Simulation summary

formula	space group	case	functional	lowest zone-centre optic mode frequency (negative when imaginary) [cm⁻¹]
Heusler TaRu2Al	Fm-3m	at 10 GPa	PET-OMat-S (machine-learned potential)	184.6